PET-OMAD-S (machine-learned potential) run on Sr3CaMg2 in P4/mmm finished: second-order elastic constant C44 = 16.43 GPa, νH = 0.255, longitudinal acoustic velocity (polycrystalline average) = 3.467 km/s, polycrystalline shear wave velocity = 1.989 km/s, elastic-constant Debye temperature TD = 194.1 K
TPSSh run on Cs3RbSb2F10 in Amm2 finished: calculated Eg = 5.78 eV
BEEF-vdW run on HfVCN in #31 finished: atomic volume = 11.0 A^3/atom
BLYP run on TiAu5 in #65, at a pressure of 20 GPa finished: calculated Eg = 0.00 eV